{"compound": "Al4FeMn3", "space_group": "#123", "system": "(110) in-plane biaxial strain of +3%", "method": "DFT-PBEsol", "remark": "doubtful", "spin polarization around the Fermi energy [%]": -22.19}
{"compound": "MoNi", "space_group": "#123", "system": "in the MoIr lattice", "method": "r²SCAN+rVV10", "spin polarization around the Fermi energy [%]": 28.12, "maximum spin magnetic moment on a single atom [μ_B]": 0.612}
{"compound": "NbSi2TiY2", "space_group": "#115", "method": "DFT-r2SCAN", "spin polarization around the Fermi energy [%]": 41.36, "maximum spin magnetic moment on a single atom [μ_B]": 0.188}
{"compound": "EuCa2Zn2", "space_group": "Cmmm", "method": "DFT-PBEsol", "spin polarization around the Fermi energy [%]": 13.52, "maximum spin magnetic moment on a single atom [μ_B]": 6.966}
{"compound": "Mg2NiPd", "space_group": "#225", "system": "in the Mg2NiCu lattice", "method": "DFT-r2SCAN", "spin polarization around the Fermi energy [%]": 0.00, "maximum spin magnetic moment on a single atom [μ_B]": 0.228}
{"compound": "VFeSb", "space_group": "P63/mmc", "method": "OFR2", "remark": "doubtful", "spin polarization around the Fermi energy [%]": 37.40, "maximum spin magnetic moment on a single atom [μ_B]": 1.060}
{"compound": "CuPd5Ti2", "space_group": "#139", "system": "(001) in-plane biaxial strain of -2.4%", "method": "DFT-r2SCAN", "spin polarization around the Fermi energy [%]": 81.68, "maximum spin magnetic moment on a single atom [μ_B]": 0.535, "strain-induced change in total energy [meV per atom]": 13.57, "mean in-plane stress σ_∥ (positive = tensile) [GPa]": -6.598}
{"compound": "BaEu4Y", "space_group": "#123", "system": "in the BaEu4Ca lattice", "method": "DFT-PBEsol", "spin polarization around the Fermi energy [%]": 28.33, "maximum spin magnetic moment on a single atom [μ_B]": 7.287}